Calculated properties

Task: estimate the r²SCAN (on a learned potential's structures, which DFT didn't relax again where its forces were small, with any size correction from that potential's own relaxations) result for GaMg₆NaO₈ (P4/mmm).
Answer: lowest energy barrier for long-range migration of interstitial Cu 0.306 eV

Task: estimate the HSE06 with spin-orbit coupling result for Al₂Ba₃P₄ (Pnma).
Answer: computed electronic band gap 2.00 eV

Q: What does DFT (r2SCAN) give for GaZn₃Li (Cmcm)?
A: The elastic shear modulus is 41 GPa and the Young's modulus E is 102 GPa.

Task: estimate the the study of a defect (r²SCAN, against HSE06's band edges) result for an interstitial silver atom in HfGe₂O₆ (C2/c).
Answer: defect formation energy E_f (EF at midgap, most favorable chemical potentials) 0.30 eV and interstitial formation energy at mid-gap (elemental reference) 0.30 eV

Q: What does DFT (r2SCAN) give for GaRhY (Pnma)?
A: The formation enthalpy is -0.94 eV atom⁻¹.

Task: estimate the r²SCAN+rVV10 result for the (0001) surface of Lu2CTe (P63/mmc).
Answer: vacuum work function 5.03 eV

Q: What does a hydrogen-like model (on r²SCAN+rVV10's band mass) give for a bismuth-on-tellurium antisite defect in sulphotsumoite (Bi₃Te₂S) (remark: a hydrogen-like estimate)?
A: The defect acceptor ionization energy EA − EV calculated with HSE06 is 0.00 eV and the distance of the deepest charge transition level from the closer band edge, calculated with HSE06 is 0.00 eV.

Task: estimate the DFT (r2SCAN) result for NaBa3PdO6 (R-3c).
Answer: formation enthalpy -2.06 eV atom⁻¹

Task: estimate the DFT (r2SCAN) result for WYC₂ (Pnma).
Answer: mass density 9.46 g/cc, E_coh per atom 7.21 eV atom⁻¹ and electronic DOS g(EF) 0.283 per eV per atom

Task: estimate the r²SCAN+rVV10 result for a (100)-oriented surface of cubic TaKO₃ (remark: about 2.0 eV more on a face of like energy).
Answer: electron affinity at the semilocal level 2.19 eV and ionization energy (IE) calculated with a semilocal XC functional 4.82 eV

Task: estimate the DFT (r2SCAN) result for Cu₈Ba₈O₁₉ (P1).
Answer: formation enthalpy -1.76 eV atom⁻¹

Q: What does r²SCAN0 give for CuSr₈Ba₇O₁₆ (C2/m)?
A: The mass density is 5.61 g/cc and the energy above the convex hull of competing phases is 95 meV per atom.

Task: estimate the r²SCAN+rVV10 result for Al₂CaS₄ (P-3m1).
Answer: B0 41 GPa

Task: estimate the DFT-LDA result for NbScP (Pnma).
Answer: volume 16.2 Å3/atom

Task: estimate the r²SCAN+rVV10 result for Hg8Cd3WTe12 (P1) (remark: the magnetic order is undecided).
Answer: total magnetic moment per atom 0.00 μ_B/atom

Task: estimate the r²SCAN+U+rVV10 result for a (100)-oriented surface of Ni₂SiO₄ (Fd-3m).
Answer: electron affinity at the semilocal level 3.73 eV and ionization energy (IE) calculated with a semilocal XC functional 7.42 eV